Computed values

Formula, Case, Functional, ¹⁴N isotropic hyperfine coupling constant [MHz], Axial part b of the ¹⁴N hyperfine interaction (A∥ = a_iso + 2b) [MHz], ¹⁴N quadrupole coupling constant e²qQ/h [MHz], Atomic spin population (Voronoi partitioning) [electrons]
β-silicon nitride, "vacancy-Ti pair (VN–TiSi), charge 0, spin 1/2, on the N site with 3 Si at a mean 1.73 Å, about Cs symmetry, nucleus: N with 2 Si at 1.71 Å and 1 Ti at 2.00 Å, 2.0 Å from the atom with the most spin", PBEsol on HSE06 geometries, -1.28, 2.78, -1.51, 0.060
gallium nitride, "Ga self-interstitial (Gaᵢ), charge +2, spin 1/2, about C3v symmetry, nucleus: N with 4 Ga at 1.94 to 1.95 Å, 4.91 Å from the atom with the most spin, mean of 3 alike", PBEsol on HSE06 geometries, 5.38, 0.46, 0.17, 0.011